Simulation summary

r2SCAN+rVV10 predicts that CdLiCsF4 in P4/mmm, tetragonal (on the lattice of CsLiCoF4) has an electron effective mass of 0.56 electron masses.
SCAN gives ZnPtO2 in P4/nmm, tetragonal (remark: doubtful) an electron effective mass of 0.26 electron masses.
DFT (LDA) gives SnHfCd2O6 in C2/m, monoclinic an electron effective mass of 0.26 electron masses.
DFT-PBEsol predicts that ZnCd5S6 in R3, rhombohedral has an electron effective mass of 0.13 electron masses.